{"formula": "Ni7Al3", "sg": "C2/m", "xc": "r²SCAN", "DOS at the Fermi level [per eV per atom]": 0.56}
{"formula": "Rb2CoMnCl6", "sg": "R-3m", "xc": "r2SCAN+U", "m_e* [m0]": 25.00}
{"formula": "LaRh2Si", "sg": "Cmcm", "xc": "r²SCAN", "plasma energy ħω_p [eV]": 3.21, "rms electron group velocity at E_F [×10⁵ m/s]": 4.33, "resistivity–mean free path product (ρλ) [×10⁻¹⁶ Ω m²]": 21.5, "minimum unscreened plasma frequency [eV]": 2.45, "maximum Drude plasma frequency [eV]": 3.75, "ρλ product along the best axis [×10⁻¹⁶ Ω m²]": 16.2}
{"formula": "Ca4PtAg", "sg": "P4/mmm", "xc": "r²SCAN", "V/N [Å³/atom]": 30.2}
{"formula": "SrGa2O4", "sg": "Ama2", "xc": "r²SCAN", "electron effective mass along c [m0]": 0.35, "m_e* along b [m0]": 0.39, "electron effective mass along a [m0]": 0.41}
{"formula": "Ca2IrZnN", "sg": "P4/mmm", "xc": "r²SCAN", "NN Ir–N separation [angstrom]": 1.89, "NN Ca–N separation [angstrom]": 2.50, "NN Ca–Zn separation [angstrom]": 3.13}
{"formula": "Mg2Pd", "sg": "Fd-3m", "xc": "r²SCAN", "NN Mg–Pd separation [angstrom]": 2.66}
{"formula": "CrMnRu4", "sg": "Amm2", "xc": "r²SCAN", "plasma energy ħω_p [eV]": 3.15, "rms electron group velocity at E_F [×10⁵ m/s]": 2.44, "resistivity–mean free path product (ρλ) [×10⁻¹⁶ Ω m²]": 13.5, "minimum unscreened plasma frequency [eV]": 2.77, "maximum Drude plasma frequency [eV]": 3.77, "ρλ product along the best axis [×10⁻¹⁶ Ω m²]": 9.52}
{"formula": "C16H16BeN2O3", "sg": "P-1", "xc": "r2SCAN+rVV10", "NN H–O separation [angstrom]": 0.97, "NN H–C separation [angstrom]": 1.08, "NN N–C separation [angstrom]": 1.29, "NN C–O separation [angstrom]": 1.31, "minimum C–C interatomic distance [angstrom]": 1.38, "NN Be–O separation [angstrom]": 1.59}
{"formula": "BiSb9", "sg": "Cm", "xc": "r2SCAN+rVV10", "Bi 6s orbital occupancy per atom": 1.9, "bismuth 6s band centre (filled states only, Fermi level at zero) [eV]": -11.31, "Bi 6p orbital occupancy per atom": 3.0, "bismuth 6p band centre (filled states only, Fermi level at zero) [eV]": -3.39, "Sb 5s orbital occupancy per atom": 1.8, "antimony 5s band centre (filled states only, Fermi level at zero) [eV]": -9.49}
{"formula": "BaGa3Al4", "sg": "P4/mmm", "xc": "r²SCAN", "formation energy [eV atom⁻¹]": -0.26}
{"formula": "BaAsH", "sg": "P21/m", "xc": "HSE", "theoretical E_g^dir [eV]": 1.26, "theoretical E_g^SOC [eV]": 1.02, "theoretical min. direct gap (incl. SOC) [eV]": 1.14}
{"formula": "C2H5LiO2", "sg": "Pbca", "xc": "r2SCAN+rVV10", "bulk modulus B_0 [GPa]": 20}
{"formula": "CaIrF5", "sg": "C2/c", "xc": "r²SCAN", "Bader volume averaged over Ca sites [Å3]": 11.6, "Bader volume averaged over Ir sites [Å3]": 14.8, "Bader volume averaged over F sites [Å3]": 15.5}
{"formula": "Sr3SbAs", "sg": "P21/c", "xc": "r2SCAN+rVV10", "As quadrupolar coupling constant C_Q (absolute value) [MHz]": 39.5, "highest NQR transition frequency for As [MHz]": 21.6}
{"formula": "KNaNbF6", "sg": "C2/c", "xc": "r²SCAN", "magnetisation μ_0M [T]": 0.075}
{"formula": "defect wurtzite C2HN3", "xc": "r²SCAN", "C44 [GPa]": 333, "C55 [GPa]": 227, "C66 [GPa]": 217}
{"formula": "Er3Ga2", "sg": "I4/mcm", "xc": "r²SCAN", "formation energy [eV atom⁻¹]": -0.65}
{"formula": "Sc4Co2RhZn", "sg": "R-3m", "xc": "r²SCAN", "d ln M/d ln V": 1.39, "bulk modulus of elasticity [GPa]": 102}
{"formula": "CaY2Pd3", "sg": "P4/mmm", "xc": "r²SCAN", "formation energy [eV atom⁻¹]": -0.83}
{"formula": "Na3Sr2NpS6", "sg": "C2/m", "xc": "r2SCAN+rVV10", "maximum local spin magnetic moment μ_spin within a sphere [Bohr magnetons]": 2.37}
{"formula": "ScCoNiZn", "sg": "F-43m", "xc": "r²SCAN", "maximum local spin magnetic moment μ_spin within a sphere [Bohr magnetons]": 1.24}
{"formula": "HfFe6Al6", "sg": "Immm", "xc": "r²SCAN", "Fermi-level DOS including spin-orbit effects [per eV per atom]": 0.42, "cohesive energy including spin-orbit coupling [eV atom⁻¹]": 4.58}
{"formula": "LaCuGa", "sg": "P63/mmc", "xc": "r²SCAN", "mean net atomic charge of La from Bader analysis [e]": 1.47, "mean net atomic charge of Cu from Bader analysis [e]": -0.68, "mean net atomic charge of Ga from Bader analysis [e]": -0.79}